Computed values

Q: What does PBEsol give for the band of the Si-O stretch of O bonded to C and Si (mixed with the O-C stretch of CH3 bonded to O; motion of the slab's own bonds; 8 modes per cell) on OCH3-terminated α-cristobalite SiO2(101) (4.9 OCH3/nm²) (lateral cell size 1.6 nm²)?
A: The average length of the stretching bonds is 1.627 Å.

Q: What does PBEsol give for the band of the antisymmetric C-H stretch of CH3 bonded to N (the 3rd highest in wavenumber of 3 such; one mode per cell) at the reacting site after the step SiMe3(NMe2) → SiMe3* + NMe2* on bare (0001)-oriented β-Si3N4 surface (lateral cell size 1.5 nm²) (remark: the product may have lower forms)?
A: The average length of the stretching bonds is 1.108 Å.

Task: estimate the rev-vdW-DF2 result for the band of the antisymmetric Hf-N stretch of N bonded to two C and Hf (mixed with the rock of CH3 bonded to C; rock of CH3 bonded to N; one mode per cell) at the reacting site after the step N-H* + Hf(NEtMe)4 → N-Hf(NEtMe)3* + HNEtMe on fully passivated Si(100)-2×1 with one NH2 on each dimer atom along one side of the row and one H on each along the other (lateral cell size 1.2 nm²) (remark: the product may have lower forms).
Answer: average length of the stretching bonds 2.066 Å